Calculated properties

BaHg(SeO4)2 (R-3) by r2SCAN => calculated band-gap energy 2.8 eV
PdCdCuO4 (Imma) by HSE06 => calculated band-gap energy 2.0 eV